DFT results

compound	symmetry	system	functional	remark	result	measured
Mg4ZnCd3Hg4	P-43m	on the lattice of Mg4ZnCd3In4	LDA	-	electronic density of states near the Fermi level (within about 0.4 eV) 0.388 states/eV per atom	-
PbGe3Si	Imm2	+1.5% uniaxial strain along [010]	r²SCAN	without LO-TO splitting	top zone-centre optical mode 421 cm^-1	-
MgSiO3 ilmenite	-	-	HSE12s	-	theoretical Eg 8.72 eV	MgSiO3 (enstatite, Pbca): band gap 8.8 eV (300 K, normal-incidence specular reflectance)
LaPd4In2	I4/mmm	-	r²SCAN	-	average volume per atom 19.3 Å3/atom	-